{"compound": "a free-standing (-101) film of 8 cation layers cut from monoclinic (P21/c) ZrO2", "system": "in-plane lattice relaxed, with areas as cut, bare", "method": "r2SCAN+rVV10", "remark": "not checked against measurements; the k-mesh can miss a band edge", "electron affinity E_vac − EC (bulk EC, avg. of both faces) [eV]": 2.68}